compound  system  functional  remark  quadrupole coupling C_Q of ¹⁷O [MHz]
amorphous InGaZnO4  O atom (bonded to 2 In, 1 Ga and 1 Zn; 2.78 Å from the defect) at an O vacancy holding one H (charge +1; as H on metal; the missing O was bonded to 3 In and 1 Zn; nearest metals Zn at 1.8 Å, In at 2.2 Å, In at 2.3 Å, In at 2.5 Å and Zn at 3.0 Å)  HSE06 on r²SCAN geometries  such values missed their lab check; a learned potential made the glass  1.98